{"formula": "amorphous Al2O3 surface at a coverage of 7.2 OH per nm²", "case": "surface Al atom (bonded to 4 O, and to C of the adsorbate; 1.4 Å below the adsorbate-free surface's top heavy atom) beside reacted C2H2 (turned into C2H3O (with OH from the slab, on Al)), surface concentration Γ = 0.90 nm⁻²", "xc": "PBEsol ΔSCF on r2SCAN+rVV10 geometries", "remark": "one small patch, and a learned potential made the glass; the surface is metastable, as it has a lower form; other products may be lower", "core-level Al 2p3/2 binding-energy shift (relative to the substrate's own line) [eV]": -0.06}